Sr₄OSe₃ (R3̄m) by GGA-PBEsol -> lowest optical phonon at the zone centre (negative if imaginary) 57.41 cm⁻¹, long-wavelength refractive index (mean over directions) 2.300, birefringence (extraordinary less ordinary index) -0.001
WNb3SSe7 (P3m1) by GFN1-xTB (tight binding) (remark: doubtful: it relaxed to a cell whose proportions differ from the given one's by over 8%) -> lowest optical phonon at the zone centre (negative if imaginary) -34.19 cm⁻¹
PtRbF₆ (R3̄m) by SevenNet-l3i5 (machine-learned potential) -> lowest optical phonon at the zone centre (negative if imaginary) -34.05 cm⁻¹
EuMg₂As₂ (P3̄m1), -1.5% biaxial strain in the (0001) plane by CHGNet 0.3.0 (machine-learned potential) -> lowest optical phonon at the zone centre (negative if imaginary) 72.39 cm⁻¹
NiCuAg₈ (Cmmm), -3% biaxial strain in the (001) plane by PET-OMAD-S (machine-learned potential) -> lowest optical phonon at the zone centre (negative if imaginary) 70.13 cm⁻¹
InRuSc₂ (P4/mmm), at 4.5 GPa by r²SCAN -> lowest optical phonon at the zone centre (negative if imaginary) 119.8 cm⁻¹
Ir₅Mo (Cmmm) by r²SCAN -> lowest optical phonon at the zone centre (negative if imaginary) 96.30 cm⁻¹
SbInO₃ (Pna2₁) by r²SCAN -> lowest optical phonon at the zone centre (negative if imaginary) 71.90 cm⁻¹, mean electronic relative permittivity 5.180, long-wavelength refractive index (mean over directions) 2.276